When C28H14F10N4 (P-1, triclinic) is calculated with r2SCAN+rVV10 shifted to the HSE06 gap, the static refractive index n(0) is 1.88, the high-frequency relative permittivity is 3.52, the real part of the complex refractive index at 589 nm is 2.01, the long-wavelength birefringence is 0.801, the Δn at 589 nm is 1.052 and the direct optical absorption onset E_onset at 1 μm⁻¹ is 3.18 eV. When Pd2RhSn (I-4m2, tetragonal) is calculated with r2SCAN meta-GGA, the mean Bader charge on palladium atoms is -0.24 e, the mean Bader charge on rhodium atoms is -0.34 e and the mean Bader charge on tin atoms is 0.82 e. When In3IrSn (C2/m, monoclinic) is calculated with r2SCAN meta-GGA, the plasma energy is 4.54 eV, the root-mean-square Fermi velocity is 6.18 ×10⁵ m/s, the ρ_0 × λ is 16.2 ×10⁻¹⁶ Ω m², the ω_p,min is 3.69 eV, the ω_p,max is 5.28 eV and the ρλ product along the best axis is 12.6 ×10⁻¹⁶ Ω m². When BF6InMn (C2, monoclinic) is calculated with r2SCAN+U, the mean Bader charge on manganese atoms is 1.65 e, the mean Bader charge on indium atoms is 0.92 e, the mean Bader charge on boron atoms is 2.52 e and the mean Bader charge on fluorine atoms is -0.85 e. When Ir3Sn2Zr2 (R3m, rhombohedral) is calculated with r2SCAN meta-GGA, the average volume per atom is 19 A^3/atom. We ran r2SCAN meta-GGA on Hf2NSn (R3m, rhombohedral) and found that its reflectivity for light of wavelength 450 nm is 49 %, its reflectivity for light of wavelength 550 nm is 52 %, its reflectivity for light of wavelength 633 nm is 52 % and its reflectivity for light of wavelength 650 nm is 52 %. We ran r2SCAN meta-GGA on C6Cr21Fe2 (Fm-3m, cubic) and found that its B_0 is 237 GPa. When IrNb5 (Cmmm, orthorhombic) is calculated with r2SCAN meta-GGA, the mean Bader charge on niobium atoms is 0.40 e and the mean Bader charge on iridium atoms is -1.99 e. We ran r2SCAN meta-GGA on BeS5Sr2Zr (Cmc21, orthorhombic) and found that its hull distance is 40 meV atom⁻¹, its cohesive energy per atom is 5.04 eV per atom and its density is 3.62 g cm⁻³. When CaCu3Ga2O12Ru2 (C2/m, monoclinic) is calculated with r2SCAN meta-GGA, the average spin moment per Ru atom including induced moments is 2.43 Bohr magnetons. When Ba2AlV2F11 (P32) is calculated with r2SCAN+U, the B_0 is 58 GPa. We ran r2SCAN meta-GGA on BaB4O6F2 (P21/c) and found that its B–O nearest-neighbor distance is 1.36 Å, its B–F nearest-neighbor distance is 1.45 Å and its Ba–O nearest-neighbor distance is 2.67 Å.